Calculated properties

[optB86b-vdW] bilayer with HfS2 below and PtSSe above, AbC AcB stacking, PtSSe layered Se-Pt-S from the bottom, stacking order: bottom → top, anions: uppercase, in-plane lattices: strained to match (remark: not checked against measurements): electrostatic potential offset between vacuum plateaus (top minus bottom) = -713.3 mV, ω_shear (rigid layers) = 15.0 1/cm, ω_LBM (rigid layers) = 29.6 1/cm
[rev-vdW-DF2] a bilayer of GaSe-type Ga2SSe (S-Ga-Ga-Se from the bottom) on H-MoTe2 in AbA BccB stacking, sites lettered from the bottom, anions in capitals, strained to a common lattice (remark: not checked against measurements): electrostatic potential offset between vacuum plateaus (top minus bottom) = 214.8 mV, ω_shear (rigid layers) = 16.1 1/cm, ω_LBM (rigid layers) = 26.0 1/cm
[optB86b-vdW] a bilayer of SnSSe (S-Sn-Se from the bottom) on HfSe2 midway between AbC AbC and AbC BcA stacking, sites lettered from the bottom, anions in capitals, strained to a common lattice (remark: not checked against measurements): electrostatic potential offset between vacuum plateaus (top minus bottom) = 239.7 mV
[HSE06-D3(BJ) on r2SCAN+rVV10 geometries] vdW heterobilayer (top layer MgBr2, bottom layer SnSe2, 0° twist, AbC BcA stacking), stacking order: bottom → top, anions: uppercase, in-plane lattices: strained to match (remark: not checked against measurements): electrostatic potential offset between vacuum plateaus (top minus bottom) = 85.8 mV
[optB86b-vdW] PtSSe/ZrS2 van der Waals bilayer in AbC AbC stacking, upper PtSSe layer with S facing ZrS2, Se facing vacuum and Pt in between, stacking order: bottom → top, anions: uppercase, in-plane lattices: strained to match (remark: not checked against measurements): electrostatic potential offset between vacuum plateaus (top minus bottom) = 612.4 mV, ω_shear (rigid layers) = 23.4 1/cm, ω_LBM (rigid layers) = 35.4 1/cm
[HSE06-D3(BJ) on r2SCAN+rVV10 geometries] bilayer with HfSe2 below and ZrSSe above, AbC AcB stacking, ZrSSe layered S-Zr-Se from the bottom, stacking order: bottom → top, anions: uppercase, in-plane lattices: strained to match (remark: not checked against measurements): electrostatic potential offset between vacuum plateaus (top minus bottom) = -46.1 mV
[rev-vdW-DF2] a bilayer of SnSSe (S-Sn-Se from the bottom) in AbC AbC stacking, sites lettered from the bottom, anions in capitals (remark: not checked against measurements): electrostatic potential offset between vacuum plateaus (top minus bottom) = 515.3 mV, ω_shear (rigid layers) = 20.0 1/cm, ω_LBM (rigid layers) = 28.7 1/cm
[optB86b-vdW] bilayer of GaSe-type Ga2SeTe (Te-Ga-Ga-Se from the bottom) on SnSe2 midway between AbC AbbA and AbC BccB stacking, stacking order: bottom → top, anions: uppercase, in-plane lattices: strained to match (remark: not checked against measurements; rough, as the gap is nearly or fully closed): electrostatic potential offset between vacuum plateaus (top minus bottom) = 111.0 mV